DFT results

Compound, Symmetry, Case, Theory, Cleavage energy [J/m2]
Sb2S2Te, R-3m, "2D sheet, 1 layer", r²SCAN+D4, 0.25